the first transition state in the aqueous cleavage of the Zr-N bond of ZrF3-NH2 (a cluster model of the oxidised surface of a nitride of Zr) by HF2⁻, 3 further explicit waters, etchant at 1 mol/L, a path on which the metal first binds the new group; at this point: Zr-F forms and H transfer by B3LYP-D4/C-PCM → Zr-N distance (bond to the leaving group) 2.385 Å, magnitude of the imaginary frequency 104 cm-1, Zr-F distance (forming bond) 2.853 Å, angle between the forming bond and the bond to the leaving group 64 degrees
transition state of the gas-phase protolysis Zr(N(CH3)2)4 + CH3OH → Zr(N(CH3)2)3(CH3O) + HN(CH3)2, reaction path with spin multiplicity 1 by ωB97X-D3(BJ) → Zr-N distance (breaking bond) 2.22 Å, Zr-N Mayer bond order (breaking bond) 0.61, H-O distance (breaking bond) 1.08 Å, H-O Mayer bond order (breaking bond) 0.66, Zr-O distance (forming bond) 2.34 Å, Zr-O Mayer bond order (forming bond) 0.38